GLLB-SC run on Mg1 S1 Se1 Zn1 (#156) finished: calculated direct band gap = 3.439 eV
SevenNet-l3i5 (machine-learned potential) run on Al1 Bi1 O6 Sc1 Y1 (#146) (remark: without LO-TO splitting) finished: highest Γ-point phonon frequency = 635 1/cm
RPBE run on C2 Mg2 O3 S3 (#5) finished: formation energy per atom = -1.03 eV atom⁻¹
PBE run on Bi1 Hf2 K1 O6 (#38), (100) plane strained biaxially by -0.75% finished: calculated electronic band gap = 3.59 eV
PET-OMat-S (machine-learned potential) run on Hf2 O8 Si1 Zr1 (#8), pressure: 5 GPa finished: mean atomic volume = 12.1 A^3/atom
MACE-MPA-0 (machine-learned potential) run on Al1 Lu1 O3 (#140) finished: formation energy per atom = -3.42 eV atom⁻¹
r2SCAN run on Al2 Se3 (#146) finished: hole eff. mass (directional harmonic avg.) = 1.263 m₀
WC run on Bi2 Ca1 Pb1 (#123) finished: density of electronic states g(E) within roughly 0.2 eV on either side of the Fermi level = 0.595 states/eV per atom
r2SCAN run on Bi1 La2 O6 Ru1 (#146) finished: density of electronic states g(E) within roughly 0.2 eV on either side of the Fermi level = 0.432 states/eV per atom, electron spin polarization in an energy window around E_F = -99.99 %, maximum local spin moment = 0.824 μB
PBEsol run on Al1 As1 Ga1 Sb1 (#12) finished: density of electronic states g(E) within roughly 0.2 eV on either side of the Fermi level = 0.345 states/eV per atom, average electron speed at the Fermi level = 10.84 10⁵ m/s
PBE run on Ag3 Al1 (#225) finished: density of electronic states g(E) within roughly 0.2 eV on either side of the Fermi level = 0.276 states/eV per atom, average electron speed at the Fermi level = 13.03 10⁵ m/s
GFN1-xTB (tight binding) run on C4 Si3 Zr1 (#156) finished: electron effective mass = 2.05 m₀